Calculated properties

Crystal & Space group & Functional & Field gradient Vzz (Hf) [×10²¹ V/m²] & Field gradient's asymmetry (Hf) & Quadrupole coupling size (Hf) [MHz] & Highest NQR line (Hf) [MHz] & Field gradient Vzz (Ti) [×10²¹ V/m²] & Field gradient's asymmetry (Ti) \\
\hline
HfTiZnIn & P4mm & r2SCAN meta-GGA & 12.8 & 0.00 & 1046 & 224 & 0.84 & 0.00 \\